Simulation summary

| crystal | system | method | remark | E_sol (wurtzite ZnO consumed, monoclinic HfO2 released) [eV per Zn] | dopant-induced shift in the vacuum-level step ΔE_vac (dopant side minus far side) [eV] |
|---|---|---|---|---|---|
| unsupported (101) nanosheet comprising 6 cationic layers of t-Hf0.5Zr0.5O2 (P42/nmc) | Miller indices w.r.t. a = 3.6, b = 3.6, c = 5.2 Å, alternating Hf/Zr planes, clean, 1 V_O and 1 Zn_Hf per 45 Å², dopants in the outermost cation plane | LDA on r2SCAN+rVV10 geometries | not checked against measurements; the doped film is only metastable | 0.606 | -0.08 |